Formula, Space group, Case, Method, Calculated E_gap [eV]
Hf2Mn3Ge, P63/mmc, -, HISS, 0.00
PtCu4, I4/mmm, "(110) surface, 5.8 Å film", HSE06, 0.00